Calculated properties

Calculations on cubic ClNa3O (space group No. 221) with DFT-LDA yield a hole conductivity effective mass (directional harmonic mean) of 1.534 m_e.

With HSE06@PBE, we obtain for tetragonal GaInTe5 (space group No. 82) a theoretical minimum direct energy gap of 1.496 eV.

Calculations on the (010) facet of orthorhombic CoFe (space group No. 65) (4.0 Å film) with DFT (PBE) yield a magnetization M of 2.29 μB per atom.

With DFT (PBE), we obtain for the (010) surface of TaVO5 (space group P21/m) (5.6 Å film) (remark: doubtful: the cells may differ in a second way, such as a distortion that only some of them made, so their differences needn't come from the stated change) a conduction band minimum below the vacuum level of 4.85 eV.